hcp Ru(11-20) surface with a single Si adatom per surface supercell, surface cell area 80 Å²
functional: r2SCAN + Boltzmann transport
remark: this method missed its lab check
diffuse scattering fraction 1 - p (0 for specular scattering): 0.748
resistivity size-effect coefficient per surface, Δρ × t, thick-film limit, average over current directions: 5.76 μΩ cm nm
excess resistivity × film thickness per surface, thick-film limit, for current flow along [0001]: 2.93 μΩ cm nm
excess resistivity × film thickness per surface, thick-film limit, for current flow along [1-100]: 8.59 μΩ cm nm
defect cross-section for diffuse scattering: 9.6 Å²
increase in ρt over the clean surface, normalized to 1 defect per nm²: 0.74 μΩ cm nm

hydrogen-terminated 4H-SiC(0001) surface with one H bonded to each topmost Si, tetrakis(dimethylamido)hafnium adsorbed, in-plane cell area 0.98 nm², pressure of the gas 10 Pa
functional: transition-state theory on HSE06-D3(BJ)//r2SCAN+rVV10
remark: not checked against measurements; on the hexagonally stacked one of this polytype's two terraces
log₁₀ of the equilibrium fractional surface coverage of the undissociated molecule at 250 °C, reactions excluded: -8.3